Computed values

crystal & space group & case & method & remark & surface formation energy [J m-2] \\
\hline
In3P2Sb (1 1 0) surface & Cmc2_1 & 8.4 Å thick & HISS+SOC & doubtful: it includes the strain energy of another functional's geometry & 0.53 \\
Ba2BiI (11-20) surface & R-3m & 12.6 Å thick & DFT-HSE06 & doubtful: it includes the strain energy of another functional's geometry & 0.47 \\
Au2Cu3In (10-10) surface & P-62m & 8.5 Å thick & r2SCAN+SOC & doubtful: it includes the strain energy of another functional's geometry & 1.08 \\
AlHfNbO6 (1 0 0) surface & P4_2nm & 4.7 Å thick & DFT-HSE06 & - & 1.07 \\
YNi4GaAl2 & R-3m & (10-10) surface, 5.8 Å film & MACE-MPA-0 (machine-learned potential) & - & 1.61 \\
In2PBi (1 1 0) surface & I-42d & 6.7 Å thick & DFT-PBEsol & - & 0.49 \\
In2Ga2AlSb5 (1 0 0) surface & I-4m2 & 4.4 Å thick & PET-OMat-S+D3(BJ) (machine-learned potential) & - & 0.54 \\
MgHf2Ni4Al (10-10) surface & P-3m1 & 10.7 Å thick & DFT-HSE06 & doubtful: it includes the strain energy of another functional's geometry & 2.33 \\